First-principles data

compound; space group; system; method; remark; result
non-crystalline In–Ga–Zn oxide with [In]:[Ga]:[Zn] = 1:2:1; -; "Ga atom (bonded to 4 O; 3.85 Å from the defect) at interstitial H (charge -1; as a hydroxyl; nearest metals In at 2.5 Å, Zn at 2.6 Å, In at 2.7 Å, In at 2.7 Å and Zn at 2.8 Å)"; DFT-r2SCAN; "such values missed their lab check; a learned potential made the glass; it may ionize in a larger cell; metals trap two of the electrons, and in HSE06 such forms are almost never as stable as charge +1; includes a lasting rearrangement of the glass"; "quadrupole coupling C_Q of ⁷¹Ga 22.4 MHz; field-gradient asymmetry η 0.81"
w-AlN; -; arsenic on the nitrogen site, spin-polarized, total moment 1 μB at charge state +1 and 0 μB at charge state 0; HISS; such barriers missed their lab check, and real ones can be far lower; Marcus capture barrier (hole capture at charge 0) 0.15 eV
α-cristobalite SiO2(101) with a surface NH2 density of 4.9 nm⁻²; -; "etch step (*O)2SiF2 + HF(g) + H2O(g) → (*O)SiF3 + *OH + H2O(g) (HF breaking the Si-O back bond, with H2O as the proton's relay; once the site has reacted with 1 HF), 1.63 nm² surface cell"; HSE06-D3(BJ)//r2SCAN+rVV10 with a CCSD(T) cluster correction; "not checked against measurements; the surface is metastable, as it has a lower form"; "co-adsorption energy of both molecules before reaction (negative if bound) -1.16 eV; reaction energy (from the separated reactants to the separated products) -0.14 eV; reaction energy (from the separated reactants to the adsorbed products, before desorption) -0.73 eV"
CoAl; Pm-3m; in biaxial tension in (110), equal strains in the plane, free along its normal; DFT-r2SCAN; run without spin, though a magnetic state lies lower at the highest stress; lowest phonon frequency (over a small supercell's wavevectors without the translations, negative if imaginary, at 12% biaxial strain) 1.89 THz